Simulation summary

Q: What does DFT (PBEsol) give for Si substituting for Al in In2Al2P3As (Fmm2) (1 in 8)?
A: The calculated largest Eg near the Fermi energy is 1.076 eV and the calculated energy gap between occupied and unoccupied states is 0.000 eV.

Task: estimate the DD-RSH-CAM result for tetragonal YBaF5 (P4/mmm, no. 123).
Answer: calculated largest Eg near the Fermi energy 11.91 eV and calculated energy gap between occupied and unoccupied states 11.91 eV

Task: estimate the DFT (PBEsol) result for carlfriesite (CaTe3O8).
Answer: calculated largest Eg near the Fermi energy 2.120 eV and calculated energy gap between occupied and unoccupied states 2.120 eV

Q: What does r2SCAN+D3(BJ)-ATM give for In incorporated on the Zn sublattice (site 1 of 4) in trigonal Zn4HgMg3Te8 (P3m1, no. 156) (1 in every 12 substituted) (remark: doubtful)?
A: The calculated largest Eg near the Fermi energy is 0.658 eV.

Task: estimate the DFT (PBEsol) result for a neutral Sc interstitial in rhombohedral scandium(III) sulfide (R-3, no. 148) (cell size N_atoms = 30).
Answer: calculated largest Eg near the Fermi energy 0.858 eV and calculated energy gap between occupied and unoccupied states 0.000 eV
Measurements on undoped Sc2S3 (Fddd) find a band gap of 2.8 eV.

Task: estimate the HSE06+D3(BJ) result for I incorporated on the Se sublattice (next to 3 Ti) in trigonal Sn2TiS2Se4 (P-3m1, no. 164) (1 in every 16 substituted).
Answer: calculated largest Eg near the Fermi energy 0.533 eV and calculated energy gap between occupied and unoccupied states 0.000 eV

Task: estimate the hybrid DFT (HSE06) result for Ga incorporated on the Mg sublattice (site 1 of 2) in trigonal magnesium orthosilicate (P-3m1, no. 164) (1 in every 12 substituted).
Answer: calculated largest Eg near the Fermi energy 3.557 eV, calculated energy gap between occupied and unoccupied states 1.441 eV, total magnetic moment per cell 1 Bohr magnetons and maximum spin magnetic moment on a single atom 0.407 Bohr magnetons
As measured, undoped Mg2SiO4 (forsterite, Pnma) has an optical gap of 7.5 eV (single crystal, onset of absorption, possibly excitonic, band gap may be higher, optical transmission).

Q: What does r2SCAN+D4 give for S incorporated on the P sublattice in monoclinic InK3P2 (C2/c, no. 15) (1 in every 8 substituted)?
A: The calculated largest Eg near the Fermi energy is 1.120 eV and the calculated energy gap between occupied and unoccupied states is 0.000 eV.